DFT results

DFT-PBEsol gives Ga2ScY5O2 (space group Amm2) ([010], [100] shear strain component = +4.5%) a near-Fermi-level density of states (DOS, window half-width ≈ 0.2 eV) of 0.722 states/eV per atom, a strain energy of 6.802 meV/atom and a shear stress component of 2.449 GPa. DFT (r2SCAN) gives AlPt2Mn (space group Cmmm) (biaxially strained by +3% in the (010) plane) (remark: not the ground state) a near-Fermi-level density of states (DOS, window half-width ≈ 0.2 eV) of 0.366 states/eV per atom, a mean Fermi speed of 6.425 10⁵ m/s, a degree of spin polarisation around EF of 15.63 %, a maximum atom-resolved spin moment of 4.165 μB, an orbital moment of the most magnetic element of 0.027 μB and a strain energy of 13.64 meV/atom. DFT-PBEsol gives YbPt (space group Pm-3m) (+2.4% biaxial strain in the (111) plane, other dimensions held) a near-Fermi-level density of states (DOS, window half-width ≈ 0.2 eV) of 0.264 states/eV per atom, a mean Fermi speed of 2.979 10⁵ m/s, a strain energy of 14.72 meV/atom and a ⟨σ∥⟩ (tension positive) of 4.897 GPa. v2-sregTM predicts that BiLaS (space group P4/nmm) (remark: doubtful: the k-mesh, or the interpolation on it, may be too coarse) has a near-Fermi-level density of states (DOS, window half-width ≈ 0.2 eV) of 0.085 states/eV per atom. DFT-PBEsol predicts that FeBi2MnO6 (space group R-3) has a near-Fermi-level density of states (DOS, window half-width ≈ 0.2 eV) of 0.393 states/eV per atom, a degree of spin polarisation around EF of -98.43 % and a maximum atom-resolved spin moment of 3.495 μB. OFR2 predicts that SnTaHfS6 (space group P3m1) has a near-Fermi-level density of states (DOS, window half-width ≈ 0.2 eV) of 0.263 states/eV per atom. DFT (r2SCAN) gives BiPbAu (space group P3m1) (biaxially strained by -1% in the (0001) plane) a near-Fermi-level density of states (DOS, window half-width ≈ 0.2 eV) of 0.438 states/eV per atom, a mean Fermi speed of 9.226 10⁵ m/s and a ⟨σ∥⟩ (tension positive) of -0.436 GPa. GFN1-xTB (tight binding) gives NbZrSe4 (space group P2/m) (+3% uniaxial deformation along [001], cell otherwise fixed) (remark: doubtful: it relaxed to a cell whose proportions differ from the given one's by over 8%) a near-Fermi-level density of states (DOS, window half-width ≈ 0.2 eV) of 1.292 states/eV per atom, a strain energy of 4.501 meV/atom and an applied uniaxial stress (σ > 0 for tension) of 2.110 GPa. LDA+SOC gives Ti2TaS2Se4 (space group P3m1) a near-Fermi-level density of states (DOS, window half-width ≈ 0.2 eV) of 0.463 states/eV per atom. rVV10 predicts that Ga2Sb2Se3Te3 (space group P2/m) has a near-Fermi-level density of states (DOS, window half-width ≈ 0.2 eV) of 0.438 states/eV per atom, a G_VRH of 12.47 GPa, a VRH-averaged elastic modulus E of 33.57 GPa and an isotropic Poisson ratio (VRH) of 0.347. DFT-PBEsol gives SnCu2P2 (space group P-3m1) a near-Fermi-level density of states (DOS, window half-width ≈ 0.2 eV) of 0.446 states/eV per atom. HSE03 gives Pt2Mg4YSr (space group Amm2) (under uniaxial strain of -2% in the [100] direction) a near-Fermi-level density of states (DOS, window half-width ≈ 0.2 eV) of 0.506 states/eV per atom. DFT (LDA) gives Sn2GePb (space group I-42d) (under uniaxial strain of +0.75% in the [001] direction) a near-Fermi-level density of states (DOS, window half-width ≈ 0.2 eV) of 0.120 states/eV per atom. DFT (LDA) gives RuScCs2O6 (space group Fm-3m) a near-Fermi-level density of states (DOS, window half-width ≈ 0.2 eV) of 0.429 states/eV per atom, a G_VRH of 77.18 GPa, a VRH-averaged elastic modulus E of 197.9 GPa, an elastic stiffness coefficient c11 of 238.8 GPa, an elastic stiffness coefficient c12 of 107.9 GPa and an elastic stiffness coefficient c44 of 86.14 GPa. DFT-PBEsol gives SnCuNiPd (space group Pmmm) ([001], [010] shear strain component = +1.2%) a near-Fermi-level density of states (DOS, window half-width ≈ 0.2 eV) of 0.434 states/eV per atom, a mean Fermi speed of 5.852 10⁵ m/s, a strain energy of 0.341 meV/atom and a shear stress component of 0.695 GPa. SOGGA11 predicts that WNb2HfC3 (space group R3m) (at 1.5 gigapascals) has a near-Fermi-level density of states (DOS, window half-width ≈ 0.2 eV) of 0.365 states/eV per atom. DFT-PBEsol predicts that Ta4W5 (space group C2/m) (on the lattice of V4W5) has a near-Fermi-level density of states (DOS, window half-width ≈ 0.2 eV) of 0.415 states/eV per atom. TASK gives La2Ni2Au3 (space group C2/m) a near-Fermi-level density of states (DOS, window half-width ≈ 0.2 eV) of 0.432 states/eV per atom. vdW-DF3-opt1 gives Au2PtLa (space group C2/c) (under uniaxial strain of +1.6% in the [100] direction) a near-Fermi-level density of states (DOS, window half-width ≈ 0.2 eV) of 0.424 states/eV per atom. WC predicts that Cu5AgP (space group P4/mmm) (biaxially strained by +2.4% in the (100) plane) has a near-Fermi-level density of states (DOS, window half-width ≈ 0.2 eV) of 0.358 states/eV per atom. DFT-PBEsol gives Ga2Au2Y (space group P4/nmm) a near-Fermi-level density of states (DOS, window half-width ≈ 0.2 eV) of 0.483 states/eV per atom. DFT (r2SCAN) predicts that Mo2Hf2C3 (space group R-3m) has a near-Fermi-level density of states (DOS, window half-width ≈ 0.2 eV) of 0.509 states/eV per atom. DFT-PBEsol predicts that GaNi3Co4 (space group I4/mmm) (biaxially strained by -1% in the (001) plane) has a near-Fermi-level density of states (DOS, window half-width ≈ 0.2 eV) of 1.145 states/eV per atom, a degree of spin polarisation around EF of -64.45 %, a maximum atom-resolved spin moment of 1.468 μB, a strain energy of 1.950 meV/atom and a ⟨σ∥⟩ (tension positive) of -3.098 GPa. r2SCAN-L predicts that Pd4RhSc5 (space group P4/mmm) (+2% biaxial (100) strain at constant perpendicular cell length) has a near-Fermi-level density of states (DOS, window half-width ≈ 0.2 eV) of 0.650 states/eV per atom.